Calculated properties

[SCAN+rVV10] HfMnO4 (P2/c), neutral Mn vacancy, 24-atom cell (remark: not the ground state): M_tot per cell = 7.051 Bohr magnetons, largest on-site spin moment = 2.579 Bohr magnetons
[r2SCAN+rVV10] Pb6S5Se (P-3m1), N substituting for S (site 2 of 3), 1 in 15 (remark: doubtful: the moment doesn't fit the electron count, so bands are partly filled on this k-mesh): M_tot per cell = 0.752 Bohr magnetons, largest on-site spin moment = 0.108 Bohr magnetons